gallium zinc oxide (amorphous, 1 Ga per 5 Zn), H on metal at an O vacancy holding one H (charge +1) by r2SCAN (remark: such values missed their lab check, which had only other elements; a learned potential made the glass; some sites include a lasting rearrangement of the glass) => mean magnitude of the ²H quadrupolar coupling constant C_Q over 22 sites 0.061 MHz, unsigned quadrupolar coupling C_Q of the ²H nucleus, lowest value among 22 sites 0.036 MHz, largest ²H NMR quadrupolar coupling magnitude C_Q in a set of 22 sites 0.093 MHz, spread (1 s.d.) in the absolute value of the nuclear quadrupole coupling constant C_Q of ²H among 22 sites 0.015 MHz, site-averaged ²H quadrupolar coupling magnitude abs(C_Q) over 8 sites bonded to 1 Ga and 1 Zn 0.073 MHz, ⟨abs(C_Q)⟩ of ²H over 8 sites bonded to 2 Zn 0.059 MHz
amorphous multicomponent oxide with In, Ga and Zn cations in a mole ratio of 2:1:2, H on metal at an O vacancy holding one H (charge -1; with two electrons trapped on metals) by HSE06 on r²SCAN geometries (remark: such values missed their lab check, which had only other elements; a learned potential made the glass; most sites may ionize in a larger cell; some sites aren't minima in HSE06; some sites include a lasting rearrangement of the glass; most sites are probably less stable than at charge +1) => mean magnitude of the ²H quadrupolar coupling constant C_Q over 25 sites 0.064 MHz, unsigned quadrupolar coupling C_Q of the ²H nucleus, lowest value among 25 sites 0.032 MHz, largest ²H NMR quadrupolar coupling magnitude C_Q in a set of 25 sites 0.102 MHz, spread (1 s.d.) in the absolute value of the nuclear quadrupole coupling constant C_Q of ²H among 25 sites 0.019 MHz, site-averaged ²H quadrupolar coupling magnitude abs(C_Q) over 4 sites bonded to 1 Ga and 1 Zn 0.079 MHz, ⟨abs(C_Q)⟩ of ²H over 5 sites bonded to 2 In 0.059 MHz
amorphous multicomponent oxide with In, Ga and Zn cations in a mole ratio of 2:1:3, H on metal at an O vacancy holding one H (charge -1; with two electrons trapped on metals) by HSE06 on r²SCAN geometries (remark: such values missed their lab check, which had only other elements; a learned potential made the glass; most sites may ionize in a larger cell; some sites aren't minima in HSE06; some sites include a lasting rearrangement of the glass; most sites are probably less stable than at charge +1) => ⟨abs(C_Q)⟩ of ²H over 5 sites bonded to 2 Zn 0.052 MHz
amorphous multicomponent oxide with In, Ga and Zn cations in a mole ratio of 3:1:2, hydroxyl's H at interstitial H (charge +1) by LAK on r²SCAN geometries (remark: such values missed their lab check, which had only other elements; a learned potential made the glass; some sites aren't minima in HSE06; some sites include a lasting rearrangement of the glass) => ²H quadrupole coupling constant magnitude C_Q averaged over the 6 sites where the parent O is coordinated by 3 In 0.249 MHz
amorphous Ga2O3, H on metal at interstitial H (charge -1) by HSE06 on r²SCAN geometries (remark: such values missed their lab check, which had only other elements; a learned potential made the glass; some sites aren't minima in HSE06; some sites include a lasting rearrangement of the glass; most sites probably have a lower form) => mean magnitude of the ²H quadrupolar coupling constant C_Q over 33 sites 0.077 MHz, unsigned quadrupolar coupling C_Q of the ²H nucleus, lowest value among 33 sites 0.043 MHz, largest ²H NMR quadrupolar coupling magnitude C_Q in a set of 33 sites 0.109 MHz, spread (1 s.d.) in the absolute value of the nuclear quadrupole coupling constant C_Q of ²H among 33 sites 0.016 MHz, ⟨abs(C_Q)⟩ of ²H over 17 sites bonded to 1 Ga 0.081 MHz, ⟨abs(C_Q)⟩ of ²H over 16 sites bonded to 2 Ga 0.074 MHz
underdense amorphous InGaZnO4 of density 4.75 g/cm³, H on metal at an O vacancy holding two H (charge 0) by LAK on r²SCAN geometries (remark: such values missed their lab check, which had only other elements; a learned potential made the glass; some sites include a lasting rearrangement of the glass) => mean magnitude of the ²H quadrupolar coupling constant C_Q over 20 sites 0.064 MHz, unsigned quadrupolar coupling C_Q of the ²H nucleus, lowest value among 20 sites 0.031 MHz, largest ²H NMR quadrupolar coupling magnitude C_Q in a set of 20 sites 0.099 MHz, spread (1 s.d.) in the absolute value of the nuclear quadrupole coupling constant C_Q of ²H among 20 sites 0.019 MHz, site-averaged ²H quadrupolar coupling magnitude abs(C_Q) over 5 sites bonded to 1 Ga and 1 Zn 0.077 MHz, ⟨abs(C_Q)⟩ of ²H over 3 sites bonded to 2 In 0.054 MHz